With r2SCAN+rVV10, we obtain for SnWPt₂S₄Se₄ [C2/m] (remark: doubtful: the cell and its end members may not have kept one structure) a ΔE_mix vs. P-3m1 SnPtS₂Se₂ and P-3m1 WPtS₂Se₂ of -9.212 meV atom⁻¹.